r2SCAN predicts that ordered CaMg0.25Zn0.75 (R-3m, No. 166) has a Bader partial charge averaged over Ca sites of 1.26 e, a Bader partial charge averaged over Mg sites of -0.44 e and a Bader partial charge averaged over Zn sites of -1.54 e.